DFT (r2SCAN) run on Lu₂InC [P6₃/mmc] finished: volume = 20.9 Å³/atom
DFT (r2SCAN) run on BaNiAl₄ [Pmma] finished: formation energy = -0.41 eV/atom